With r²SCAN+rVV10, we obtain for Sr6Te5Se in C2/m (for T = 600 K) a phonon thermal conductivity in the a direction inside one 100 nm grain of 2.4 W/m·K, an intragrain lattice thermal conductivity along b for a grain size of 100 nm of 2.1 W/m·K and a lattice thermal conductivity along the c axis within a single 100 nm grain of 2.3 W/m·K.
Calculations on NiPS3 in C2/m with r²SCAN+rVV10 and PBEsol+U yield a total (electronic + ionic) dielectric constant of 9.6.
Calculations on AsSBr in P21/c with r²SCAN+rVV10 yield a first moment of the normalized arsenic partial phonon density of states of 161 cm⁻¹, a first moment of the normalized sulfur partial phonon density of states of 244 cm⁻¹ and a first moment of the normalized bromine partial phonon density of states of 98 cm⁻¹.
With r2SCAN, we obtain for LaRh3 in R-3m an rms vibrational amplitude of lanthanum along a single axis at T = 0 K of 0.038 angstrom and an rms vibrational amplitude of rhodium along a single axis at T = 0 K of 0.039 angstrom.